DFT results

La2Sn (P63/mmc), (10-10) surface, 19.7 Å film by DFT-PBE → surface energy 0.8 J/m²
MoW2S3Se3 (Cm) by PBE+D3(BJ) (remark: doubtful) → mean electron mass 0.54 electron masses
RuCuAl (F-43m), Sn substituting for Al, 1 in 8 by MACE-MPA-0 (machine-learned potential) → substitution energy 0.6 eV
Bi3Sr2Rb5 (100) surface (I4/mmm), film thickness 5.9 Å by MS2 (remark: doubtful: it includes the strain energy of another functional's geometry) → surface energy 0.2 J/m²